{"formula": "Al(N(CH3)2)3 adsorbed on Al/Rh-terminated RhAl(110) precovered with 12.4 F per nm²", "case": "1.77 nm² cell", "xc": "rev-vdW-DF2", "remark": "the surface itself rearranges; the layer rearranges into a higher form than its reference, and a lower one may exist; an adsorbed state may be short-lived; the layer has a lower arrangement that the search missed; may include a further rebuilding of the surface", "net atoms-in-molecules (AIM) charge of the adsorbate [e]": 0.16, "adsorption-induced work function change [eV]": -1.59, "wavenumber of the stiffest harmonic adsorbate mode [cm⁻¹]": 3094}
{"formula": "CH3CHCH2* → CH3CHCH* + H* on C49 TiSi2(021) (Si-terminated, a < c < b setting)", "xc": "optB88-vdW//rev-vdW-DF2", "remark": "not checked against measurements", "ΔE_rxn (species adsorbed separately) [eV]": -0.20}
{"formula": "reaction Al(CH3)(Cp)* → Al(CH3)* + (Cp)* on Al-terminated RuAl(100)", "xc": "rev-vdW-DF2", "Al-C separation at the saddle point for the dissociating bond [Å]": 2.76, "TS imaginary mode frequency with a frozen slab (absolute value) [cm⁻¹]": 180, "net Bader charge of the adsorbate at the transition state [e]": -0.37, "zero-point energy contribution to the forward activation barrier [eV]": -0.03}
{"formula": "HfO2", "sg": "Pca21", "case": "vacancy of Hf, charge -1, spin 1/2, about C1 symmetry, nucleus: Hf with 7 O at 2.06 to 2.39 Å, 3.23 Å from the atom with the most spin", "xc": "HSE06", "remark": "the state is in doubt; the electron may be partly the host's own; the isotropic part lacks core polarization", "hafnium-177 hyperfine interaction tensor eigenvalue closest to zero [MHz]": -4.83, "principal component of A(¹⁷⁷Hf) with the second-largest magnitude [MHz]": -4.95, "¹⁷⁷Hf A-tensor eigenvalue of largest magnitude [MHz]": -5.25}
{"formula": "niobium subnitride (Nb2N)", "sg": "No. 162", "case": "diffusion of interstitial H, along [001], the slowest diffusion direction, tunneling neglected", "xc": "r²SCAN + harmonic transition-state theory", "remark": "not checked against measurements; reaching this path from the most stable site may cost more", "log₁₀[D(100 °C)/(m² s⁻¹)]": -19.6, "log₁₀[D(400 °C)/(m² s⁻¹)]": -13.5, "log₁₀[D(800 °C)/(m² s⁻¹)]": -10.7, "activation energy for diffusion from the Arrhenius slope at 400 °C [eV]": 1.01, "log10 of the diffusion pre-exponential factor D0 (m²/s) at 400 °C": -5.9}
{"formula": "SiOCH, modeled as methylated amorphous SiO2 with 2.8 Si-CH3 and 1.4 OH per nm²", "case": "reaction C6H15Si* + H2 → C6H16Si + H* at a full inhibitor layer of butyl(dimethylamino)dimethylsilane (bound by SiMe2(nBu)(NMe2) + H* → SiC6H15* + C2H7N; 0.7 per nm²), supercell area 1.45 nm², p_gas = 10 Pa", "xc": "transition-state theory on rev-vdW-DF2//r²SCAN+rVV10", "remark": "r2SCAN+rVV10 missed its lab check on layers' densities and losses; one patch of a glass that a learned potential made; the slab may have a lower form", "Arrhenius Ea of the reaction from the adsorbed state at 250 °C [eV]": 2.48, "log10[k(250 °C)/s⁻¹] for the adsorbed precursor state reacting": -15.7, "log10(k_−1/s⁻¹) for the reverse step at 250 °C": -1.2, "base-10 logarithm of the reactive sticking coefficient, 250 °C": -26.8}
{"formula": "otherwise Cl-passivated Si(001)-(2 × 1) surface", "case": "reaction Ge2H6(g) → Ge2H5* + H* (dissociative adsorption) at the two atoms of one dimer (bare Si and bare Si), simulation cell of area 2.36 nm²", "xc": "r²SCAN+rVV10", "remark": "not checked against measurements", "ΔE_ads of the pre-reaction complex (negative when bound) [eV]": -0.81, "reaction energy ΔE (separated reactants → product) [eV]": -2.76}
{"formula": "H atom loss from gaseous AlH2(SiH3) to form AlH(SiH3)", "xc": "r²SCAN-D4//ωB97X-D3(BJ)", "remark": "not checked against measurements", "0 K bond dissociation energy [eV]": 3.33}
{"formula": "Cu2O(100) slab with 5.6 bridge-bonded OH per nm² (native Cu oxide model)", "case": "tricarbonyl(trimethylenemethane)ruthenium adsorbed on a full inhibitor layer of ethanol (bound by EtOH + OH* → C2H5O* + H2O; 5.6 per nm²), less one molecule per cell,, supercell area of 1.43 nm²", "xc": "rev-vdW-DF2//r²SCAN+rVV10", "remark": "not checked against measurements", "adsorption energy of the intact molecule, negative when bound [eV]": -0.55}
{"formula": "anatase-phase TiO2", "case": "(001) film strained 50% of the way to the lattice of SrVO3, space group I41/amd, the ideal anatase cell's axes a ≤ b, single domain at 0 K and fixed strain", "xc": "r²SCAN+rVV10 with PBEsol's Born charges and ε∞", "remark": "this method missed its lab check", "average total (electronic + ionic) dielectric constant": 53.5, "out-of-plane static dielectric constant": 27.5, "static dielectric tensor component εaa": 66.5, "static permittivity in the b direction": 66.5, "static permittivity εc": 27.5}
{"formula": "gaseous tetrakis(ethylmethylamido)zirconium (Zr(NEtMe)4)", "case": "C atom (bonded to 3 H and C; one of 4 alike), isolated-molecule calculation", "xc": "r²SCAN+rVV10", "bond length d(C-H) [Å]": 1.09, "bonded C–C distance [Å]": 1.52}
{"formula": "niobium(III) nitride (NbN)", "sg": "No. 187", "case": "Ru diffusion by exchange with a vacancy, substitutional on the N site, paired with V_N", "xc": "optB86b-vdW on r²SCAN geometries", "remark": "not checked against measurements; a lower path may be missing; activation energies built on it missed their lab check", "in-plane migration barrier, (001) plane [eV]": 3.26, "E_saddle,max (solute hops) − E_min (solute–vacancy pair) [eV]": 2.06}
{"formula": "IrI on Ir(111)", "xc": "rev-vdW-DF2", "remark": "this method missed its lab check", "reaction energy of formation from solid iridium, gaseous HI and gaseous H2 [eV]": -0.34}
{"formula": "gaseous Fe(CO)2(NO)⁻", "case": "anion of: dicarbonyl(nitrosyl)iron", "xc": "ωB97M-V//ωB97X-D3(BJ)", "remark": "a ground state's spin is unsure; spin-contaminated", "spin degeneracy of the electronic ground state": 1}
{"formula": "VO(OiPr)3 adsorbed on hydroxylated α-Al2O3(0001), with 15.3 bridging OH per nm²", "case": "not dissociated, surface concentration 0.73E14 cm-2", "xc": "HSE06-D3//r²SCAN+rVV10", "remark": "not checked against measurements", "adsorption energy, negative when adsorption is favourable [eV]": -1.69}
{"formula": "4H-carborundum", "sg": "No. 186", "case": "carbon divacancy, on two quasi-cubic C lattice sites, total spin moment 1 μB in the -1 charge state and 0 μB in the -2 charge state", "xc": "DD-r²SCAN", "remark": "such values missed their lab check", "free-to-bound emission linewidth at 0 K (hole capture in charge state -2) [eV]": 0.35}